{"compound": "H/Si(100)-(2×1) (1 ML, one H per dimer atom)", "system": "surface Si atom (bonded to H and 2 Si, and to Si of the adsorbate; 0.1 Å above the adsorbate-free surface's top heavy atom; one of 2 alike) beside reacted SiH2 (inserted into a surface Si-Si bond), surface concentration Γ = 0.85 nm⁻²", "method": "r²SCAN ΔSCF on r²SCAN+rVV10 geometries", "remark": "its lab check passed, but had no case like this; other products may be lower", "core-level Si 2p3/2 binding energy (from the vacuum level of the adsorbate-free surface, calibrated to one measured line) [eV]": 104.13, "core-level Si 2p3/2 binding-energy shift (relative to the substrate's own line) [eV]": 0.28, "initial-state part of the Si 2p3/2 shift (relative to the substrate's own line) [eV]": -0.10, "final-state (screening) part of the Si 2p3/2 shift (relative to the substrate's own line) [eV]": 0.38}
{"compound": "gallium oxide", "space_group": "C2/m", "system": "(100) cleavage, β-gallia structure, a > c > b, β = 104°, cleavage between two adjacent oxygen planes separated by 1.83 Å", "method": "r²SCAN", "rigid separation energy (at a rigid opening of 1.05 Å) [J/m²]": 1.289, "rigid separation energy (at a rigid opening of 1.4 Å) [J/m²]": 1.509, "rigid separation energy (at a rigid opening of 1.9 Å) [J/m²]": 1.676, "rigid separation energy (at a rigid opening of 2.6 Å) [J/m²]": 1.769, "rigid separation energy (at a rigid opening of 3.6 Å) [J/m²]": 1.805, "rigid separation energy (rigidly separated, far apart) [J/m²]": 1.817}
{"compound": "polar orthorhombic (Pca21) Hf0.5Zr0.5O2 with Y on 6.25% of the cation sites and compensating vacancies on 1.56% of the O sites", "system": "(001) film at +2% biaxial strain, one quasi-random Hf15Zr15Y2O63 cell", "method": "r²SCAN+rVV10", "effective coordination number of Y": 6.3, "mean bond length of Y [Å]": 2.275, "effective coordination number of Hf": 6.6, "mean bond length of Hf [Å]": 2.143, "effective coordination number of Zr": 6.5, "mean bond length of Zr [Å]": 2.152}
{"compound": "gas-phase reaction Si(NHEt)(NMe2)3 → Si(NH2)(NMe2)3 + C2H4", "method": "transition-state theory on ωB97M(2)//PBE0-D3(BJ)", "remark": "not checked against measurements", "log10 of the high-pressure rate constant in s⁻¹ (200 °C)": -19.1, "log10 of the high-pressure rate constant in s⁻¹ (300 °C)": -13.4, "log10 of the high-pressure rate constant in s⁻¹ (400 °C)": -9.4}
{"compound": "tetragonal ZrO2 in P42/nmc with Y at 6.25% and Ge at 3.12% of the cation sites and O vacancies at 1.56% of the O sites for charge neutrality", "system": "fully relaxed, single Zr29Y2GeO63 SQS", "method": "HSE06", "remark": "not checked against measurements", "mean optical permittivity": 4.64}
{"compound": "Y-doped t-ZrO2 (P42/nmc) with 6.25% cation substitution, 1.56% charge-compensating and 1.56% uncompensated O vacancies per O site", "system": "fully relaxed, single Zr30Y2O62 SQS", "method": "r²SCAN+rVV10", "volume per cation site [Å³]": 33.64}
{"compound": "bixbyite indium oxide", "space_group": "Ia-3", "system": "As(i) center, N_defect = 1e20 cm^-3, charge state +3, free-carrier scattering omitted", "method": "PBEsol (partly with r²SCAN force constants) + T-matrix and Boltzmann transport", "remark": "the same calculation in r2SCAN missed its lab check on dopants that give free carriers; the defect's scattering is probably a little low; rough, as an atom is too loosely held to be harmonic", "lattice thermal conductivity at 300 K (free paths limited by boundaries to 20 nm) [W/(m K)]": 2.64, "lattice thermal conductivity at 300 K (free paths limited by boundaries to 100 nm) [W/(m K)]": 3.36, "lattice thermal conductivity at 300 K (free paths limited by boundaries to 1000 nm) [W/(m K)]": 4.04}
{"compound": "amorphous phase of In-Ga-Zn-O with 4:2:3 cation stoichiometry", "system": "O atom (of those within 4 Å) whose 1s level changes most at an O vacancy (charge 0)", "method": "r²SCAN", "remark": "such values missed their lab check; a learned potential made the glass; some sites may ionize in a larger cell; some sites include a lasting rearrangement of the glass", "size of the quadrupole coupling C_Q of ¹⁷O (mean over 19 sites) [MHz]": 3.45, "size of the quadrupole coupling C_Q of ¹⁷O (lowest of 19 sites) [MHz]": 1.69, "size of the quadrupole coupling C_Q of ¹⁷O (highest of 19 sites) [MHz]": 5.13, "scatter (1σ) of the size of the quadrupole coupling C_Q of ¹⁷O (over 19 sites) [MHz]": 1.09, "size of the quadrupole coupling C_Q of ¹⁷O (mean over the 3 sites where it's bonded to 3 In and 1 Zn) [MHz]": 2.55, "size of the quadrupole coupling C_Q of ¹⁷O (mean over the 3 sites where it's bonded to 1 In, 1 Ga and 1 Zn) [MHz]": 4.51}
{"compound": "low-density non-crystalline InGaZnO4 (mass density 5.53 g/cm³)", "system": "O atom (bonded to 2 Ga and 1 Zn; 3.43 Å from the defect) at an O vacancy (charge +2; the missing O was bonded to 2 In and 2 Ga; nearest metals In at 2.3 Å, Ga at 2.5 Å, In at 2.6 Å, Ga at 3.0 Å and Ga at 3.3 Å)", "method": "HSE06 on r²SCAN geometries", "remark": "such values missed their lab check; a learned potential made the glass", "quadrupole coupling C_Q of ¹⁷O [MHz]": -5.48}
{"compound": "Cu2O(100) with 5.6×10¹⁴ cm⁻² bridging OH (copper native oxide model)", "system": "reaction O-H* + MoOCl4 → O-MoOCl3* + HCl, cell footprint 1.43 nm², gas pressure set to 10 Pa", "method": "transition-state theory on HSE06-D3(BJ)//r²SCAN+rVV10", "remark": "r2SCAN+rVV10 missed its lab check on sticking probabilities; a spin crossing wasn't calculated; an electron probably moves on adsorption; its electronic state is in doubt; with estimated vibrations", "Arrhenius activation energy of the reaction from the adsorbed state (250 °C) [eV]": 0.66, "log10 of the rate constant of the reaction from the adsorbed state in s⁻¹ (250 °C)": 6.2}
{"compound": "ruthenium aluminide", "space_group": "Pm-3m", "system": "freestanding 0.75 nm (100) film, 5-atomic-layer slab, Al termination on both surfaces, ordered Cl overlayer adsorbed on the upper one at a coverage of 5.6 atoms/nm², 300 K, current ∥ [010]", "method": "PBEsol on rescaled r²SCAN geometries", "remark": "not checked against measurements", "ballistic conductance per width (Fermi level shifted by -0.2 eV) [G₀/nm]": 8.44, "ballistic conductance per width (Fermi level shifted by -0.1 eV) [G₀/nm]": 7.37, "ballistic conductance per width (Fermi level shifted by +0.1 eV) [G₀/nm]": 4.92, "ballistic conductance per width (Fermi level shifted by +0.2 eV) [G₀/nm]": 5.34}
{"compound": "Al(N(CH3)2)Cl* decomposition to AlCl* and N(CH3)2* on the Al termination of Al3Ta(110)", "method": "RPBE//rev-vdW-DF2", "remark": "this method puts whole depositions too far uphill", "reaction energy (each species adsorbed separately) [eV]": 0.60}
{"compound": "Cu (111), bare", "system": "tetrakis(tert-butoxo)hafnium adsorbed on a full inhibitor layer of butanethiol (bound by BuSH → C4H9S* + ½ H2; 6.1 per nm²), lateral cell area: 1.48 nm²", "method": "r²SCAN+rVV10", "shortest distance from the molecule's H to an inhibitor's H [Å]": 2.21, "height of the precursor's Hf above the undisturbed layer's top heavy atom [Å]": 4.4, "net Bader charge of the adsorbed molecule [e]": 0.01}
{"compound": "pair of neutral Na and Tl atoms in vacuum", "system": "collision: head-on, energy: CM frame, electronic state: lowest found", "method": "scalar-relativistic r²SCAN", "remark": "not checked against measurements", "distance of closest approach (at 300 eV) [Å]": 0.785, "distance of closest approach (at 1000 eV) [Å]": 0.551, "distance of closest approach (at 3000 eV) [Å]": 0.3787}
{"compound": "surface-hydroxylated m-ZrO2(-111) (4.5 OH_br/nm²)", "system": "surface Zr atom (bonded to 7 O, and to F of the adsorbate; 0.9 Å below the adsorbate-free surface's top heavy atom) beside reacted XeF2 (split into Xe (with no bond to the surface) and 2 × F (on Zr)), surface concentration Γ = 0.75 nm⁻²", "method": "PBEsol ΔSCF on r²SCAN+rVV10 geometries", "remark": "its lab check passed, but had no case like this; other products may be lower; less sure for a transition metal in a compound", "core-level Zr 3d5/2 binding-energy shift (relative to the substrate's own line) [eV]": 0.30}
{"compound": "Ru(CH3C(O)CC(CH3)O) adsorbed on Ru/Si-terminated CsCl-type RuSi(110)", "method": "optB88-vdW//rev-vdW-DF2", "remark": "the same calculation in rev-vdW-DF2 missed its lab check", "formation energy (against Ru(s), CH4(g), H2O(g) and H2(g)) [eV]": 5.84}
{"compound": "amorphous phase of In-Ga-Zn-O with 5:1:3 cation stoichiometry", "system": "O atom (neighbours Ga at 1.86 Å (which has 4 O), In at 2.10 Å (5 O), In at 2.27 Å (6 O); 2.73 Å from the defect) at an O vacancy (charge +2; the missing O was bonded to 1 In, 1 Ga and 2 Zn; nearest metals Zn at 2.0 Å, Zn at 2.3 Å, In at 2.6 Å, Ga at 2.9 Å and Ga at 3.2 Å)", "method": "r²SCAN", "remark": "not checked against measurements; a learned potential made the glass; includes a lasting rearrangement of the glass; without the cell's charged background, about 0.2 eV higher per unit of positive charge; with the core hole its sign may differ", "initial-state O 1s binding-energy shift (relative to its element's mean in the defect-free film) [eV]": -0.18, "initial-state O 1s binding-energy shift (relative to the same atom without the defect) [eV]": -0.69}
{"compound": "Ru(0001), with a quarter layer of O in hcp hollows (2×2)", "system": "reaction Ru(EtCp)2 → C14H17Ru* + H* (by C-H scission, on the surface's metal atoms; Ru(EtCp)2 = bis(ethylcyclopentadienyl)ruthenium), 1.01 nm² cell, gas at 10 Pa", "method": "transition-state theory on optB88-vdW//r²SCAN+rVV10", "remark": "r2SCAN+rVV10 missed its lab check on sticking probabilities", "log10 of the reverse rate constant in s⁻¹ (250 °C)": 10.9, "log10 of the reaction probability per collision (250 °C)": 0.0}
{"compound": "vacancy-compensated Gd-doped Pca2₁ Hf0.5Zr0.5O2, Gd on 6.25% of cation sites and vacancies on 1.56% of O sites", "system": "(001) film, in-plane biaxial strain +2%, a single quasi-random Hf15Zr15Gd2O63 configuration", "method": "r²SCAN+rVV10", "volume per cation site [Å³]": 34.90, "mean polar displacement of the anions from their fluorite sites [Å]": 0.252, "mean in-plane stress (positive if tensile) [GPa]": 7.9}
{"compound": "pair of neutral Si and Br atoms in vacuum", "system": "lowest state found, positive when the dipole vector (− to +) points toward Br", "method": "scalar-relativistic r²SCAN", "dipole moment (0.5 Å apart) [D]": 1.05, "dipole moment (0.6 Å apart) [D]": 1.78, "dipole moment (0.7 Å apart) [D]": 2.69, "dipole moment (0.8 Å apart) [D]": 3.58, "dipole moment (0.9 Å apart) [D]": 3.68, "dipole moment (1 Å apart) [D]": 3.61}
{"compound": "a-Al2O3 (7.2 F/nm²)", "system": "Si atom (in F3Si; bonded to 3 F, and to O and F of the surface) of reacted SiF4 (split into F3Si (on Al, F and O) and F (on Al)), surface concentration Γ = 0.90 nm⁻²", "method": "PBEsol ΔSCF on r²SCAN+rVV10 geometries", "remark": "its lab check passed, but had no case like this; one small patch, and a learned potential made the glass; the surface is metastable, as it has a lower form; other products may be lower", "core-level Si 2p3/2 binding energy (from the vacuum level of the adsorbate-free surface, calibrated to one measured line) [eV]": 110.60}
{"compound": "the aqueous conversion of [Sc(C5H7O2)(H2O)5]²⁺ (capped trigonal prismatic, singlet, ligand bound by 2 carbonyl O) to [Sc(C5H7O2)(H2O)4]²⁺ (octahedral, singlet, ligand bound by 2 carbonyl O)", "system": "balanced by liquid water; ligand, in any protonation state: acetylacetonate", "method": "r²SCAN-D4/SMD//B3LYP-D4 with no outer waters", "remark": "not checked against measurements", "standard Gibbs energy change at 25 °C [kJ/mol]": 0.2}
{"compound": "Pt_3 cluster on the clean distorted cubic TaN(100) surface", "system": "lowest-energy isomer identified, without surface reaction", "method": "r²SCAN+rVV10", "remark": "this method missed its lab check; the slab's magnetism may be an artefact; a soft, vacancy-free slab, unlike the real crystal", "energy per atom relative to the bulk metal [eV]": 0.53, "binding energy per atom against free atoms (positive if bound) [eV]": 5.58}
{"compound": "the Si adatom on Si-terminated C49 TiSi2(010)", "system": "ideal cut, lowest-energy termination", "method": "PBEsol", "remark": "the same calculation in r2SCAN missed its lab check on pure metals' adatoms; this ideal face wouldn't be stable in equilibrium", "migration barrier (along [100]) [eV]": 0.81, "migration barrier counted from the lowest metastable state on its path (along [100]) [eV]": 0.22, "migration barrier (across [100]) [eV]": 0.93, "migration barrier counted from the lowest metastable state on its path (across [100]) [eV]": 0.34}
{"compound": "F-43m InAs host with selenium incorporated at 3.12% of the arsenic lattice positions (5.6×10²⁰ cm⁻³)", "system": "periodic impurity array (q = 0), undoped r2SCAN+rVV10 latt. params., w/o SOC", "method": "LAK on r²SCAN geometries", "remark": "not checked against measurements", "shift of the valence band edge on doping (aligned at the host's cores) [eV]": -0.064, "spectral weight kept by the valence band edge [%]": 98, "share of the valence band edge on Se [%]": 1.3, "shift of the conduction band edge on doping (aligned at the host's cores) [eV]": -0.080, "spectral weight kept by the conduction band edge [%]": 99, "share of the conduction band edge on Se [%]": 1.4}
{"compound": "TiN(111) with θ(O) = 1 at the next N sites and θ(H) = 1/3 on top of the O", "system": "reaction O-H* + MoCl5 → O-MoCl4* + HCl, lateral cell area: 0.93 nm²", "method": "r²SCAN+rVV10", "remark": "the saddle may be that of another motion", "H-Cl distance at the transition state (a bond that the reaction forms) [Å]": 1.29, "Mo-O distance at the transition state (a bond that the reaction forms) [Å]": 3.20, "O-H distance at the transition state (a bond that the reaction breaks) [Å]": 4.20, "Mo-Cl distance at the transition state (a bond that the reaction breaks) [Å]": 2.69, "lower bound on the transition state's imaginary frequency [cm-1]": 115, "zero-point correction to the transition-state energy (relative to the separated reactants) [eV]": -0.13}
{"compound": "Ni2Si", "space_group": "Pnma", "system": "O migration by the interstitial mechanism, in the fastest direction, along [010]", "method": "r²SCAN + harmonic transition-state theory", "remark": "not checked against measurements", "log10 of the diffusivity in m²/s (100 °C)": -21.1, "log10 of the diffusivity in m²/s (400 °C)": -14.8, "log10 of the diffusivity in m²/s (800 °C)": -11.8, "activation energy of diffusion (Arrhenius slope at 400 °C) [eV]": 1.05, "log10 of the diffusion prefactor D0 in m²/s (400 °C)": -6.9}
{"compound": "Si-N bond-breaking reaction in wet etching of silicon nitride by aqueous HF plus H3O⁺ (cluster model Si(NHSiH3)(NH2)2-NH2)", "system": "explicit solvation by 3 extra waters, 1 molar etchant in preassociated form, associative channel", "method": "LC-ωPBE-D3(BJ)/SMD//B3LYP-D4", "remark": "this method missed its lab check", "Gibbs energy of the reactant complex relative to the separated reactants (25 °C) [kJ/mol]": -41.7, "Gibbs energy of the first transition state relative to the separated reactants (Si-O forms, 25 °C) [kJ/mol]": -30.1, "Gibbs energy of the first intermediate relative to the separated reactants (adduct, 25 °C) [kJ/mol]": -61.1, "Gibbs energy of the second intermediate relative to the separated reactants (adduct, 25 °C) [kJ/mol]": -88.2, "Gibbs energy of the third transition state relative to the separated reactants (2 H transfers, 25 °C) [kJ/mol]": -77.6, "Gibbs energy of the third intermediate relative to the separated reactants (adduct, 25 °C) [kJ/mol]": -106.9}
{"compound": "hafnium diboride", "space_group": "P6/mmm", "system": "slip by 1/3[11-20] on the (0001) plane, d = 1.74 Å between the atomic planes on either side of the cut", "method": "LDA on r²SCAN geometries", "remark": "not checked against measurements", "unstable stacking fault energy (relaxed only along the normal) [mJ/m²]": 3835}
{"compound": "P42/nmc tetragonal HfO2, Mg on 6.25% of cation sites, compensating O vacancies on 3.12% of O sites", "system": "film constrained in plane to the (001) net of the polar phase, biaxially strained by 0%, own lowest-energy orientation, alloy modeled by one Hf30Mg2O62 SQS", "method": "r²SCAN+rVV10", "remark": "the tetragonal cell is distorted, and is tetragonal only on average", "mean Born effective charge of Mg [e]": 2.24, "mean Born effective charge of Hf [e]": 5.15, "mean Born effective charge of O [e]": -2.56}
{"compound": "amorphous Ta2O5 with 4.7 OH per nm²", "system": "reaction O-H* + RuCp2 → O-Ru(C5H5)* + CpH (RuCp2 = bis(cyclopentadienyl)ruthenium), 1.27 nm² cell", "method": "r²SCAN+rVV10", "remark": "one patch of a glass that a learned potential made; the slab has a lower form", "zero-point correction to the transition-state energy (relative to the separated reactants) [eV]": 0.01}
{"compound": "zinc blende GaN with Ca on 8.33% of the cation sites and Ti on 8.33% of the cation sites", "system": "stress-free, one quasi-random Ga40Ca4Ti4N48 cell", "method": "r²SCAN+rVV10", "mean Bader charge of Ga [e]": 1.64, "mean Bader charge of Ti [e]": 2.02, "mean Bader charge of Ca [e]": 1.44, "mean Bader charge of N [e]": -1.65}